Formula	Symmetry	Case	Method	Remark	Result
Sc5PtIn4	P4/mmm	(110) surface, 9.2 Å film	SG4	doubtful: it includes the strain energy of another functional's geometry	surface energy 1.17 J m-2
Co<sub>5</sub>Al<sub>3</sub>	Cmmm	-	r2SCAN meta-GGA	-	mean density of states in a window of roughly ±0.4 eV centred on E<sub>F</sub> 0.465 states/eV per atom; spin polarization P close to the Fermi level -16.01 %; largest atomic spin magnetic moment 2.136 μ_B
B1 cadmium selenide	-	Li on the Cd site (Li<sub>Cd</sub>), 1 in 16	r2SCAN meta-GGA	-	substitution energy -0.43 eV
CrFe<sub>2</sub>Ni<sub>5</sub>	I4/mmm	-	MEAM (force field)	-	bulk modulus K 185 GPa
PbCdSn<sub>2</sub>S<sub>4</sub>	Pm	free-standing 2D crystal, 1 layer	HSE06 hybrid DFT	doubtful	conduction band minimum below the vacuum level 2.69 eV
CaY<sub>2</sub>HfAs<sub>4</sub>	P2/m	Sc on the Hf site (Sc<sub>Hf</sub>), 1 in 4	r2SCAN meta-GGA	-	mean density of states in a window of roughly ±0.4 eV centred on E<sub>F</sub> 0.175 states/eV per atom
FePd<sub>3</sub>Cu(001) surface	Cmcm	7.7 Å film	HSE06 hybrid DFT	-	work function Φ 4.68 eV
Ag2CuAl2	Imm2	(010) surface, 3.8 Å film	r2SCAN meta-GGA	-	average nearest-neighbor distance 2.587 Å; distance between the top and bottom atomic planes of the slab 2.038 Å; minimum atomic pair distance r<sub>min</sub> 2.455 Å
RhPd<sub>7</sub>	Fm-3m	neutral missing Rh atom (v<sub>Rh</sub>), 32-atom cell, Rh-rich	MACE-MPA-0 (machine-learned potential)	-	formation energy 1.00 eV
TiSiC<sub>2</sub>(110) surface	Pmc2<sub>1</sub>	11.4 Å film	SCAN	doubtful: it includes the strain energy of another functional's geometry	surface energy 1.99 J m-2
NbFeB4	P6/mmm	-	r2SCAN+rVV10	-	mean density of states in a window of roughly ±0.4 eV centred on E<sub>F</sub> 0.366 states/eV per atom
RuRh<sub>2</sub>Pt(100) surface	I4/mmm	7.6 Å film	DFT (PBEsol)	-	surface energy 2.94 J m-2
Sc<sub>2</sub>HfB<sub>6</sub>(10-10) surface	P6/mmm	9.4 Å film	HSE12	doubtful: it includes the strain energy of another functional's geometry	surface energy 3.38 J m-2
LiH<sub>3</sub>S<sub>2</sub>	C2/m	-	HSE06+D3	-	average volume per atom 16.5 Å^3/atom
VPtS<sub>4</sub>	C2/m	neutral S antisite on the Pt site (S<sub>Pt</sub>), 36-atom cell, from the pure elements	rVV10	-	formation energy 1.78 eV
LiCu<sub>4</sub>Zn<sub>4</sub>	I4/mmm	-	SevenNet-0 (machine-learned potential)	-	G<sub>VRH</sub> 14.62 GPa; Hill-averaged Young's modulus 41.37 GPa; C<sub>11</sub> 106.8 GPa; C<sub>12</sub> 64.96 GPa; C<sub>13</sub> 71.59 GPa; C<sub>33</sub> 94.84 GPa